## the aqueous half-reaction [MoOF4(OH)]²⁻ + H⁺ + e⁻ ⇌ [MoF4(OH)2]²⁻
ωB97M-V/SMD//B3LYP-D4 with 12 explicit outer waters results
remark: the method's mean absolute error on like measurements is 0.19 V
standard electrode potential relative to the standard hydrogen electrode (SHE): -0.18 V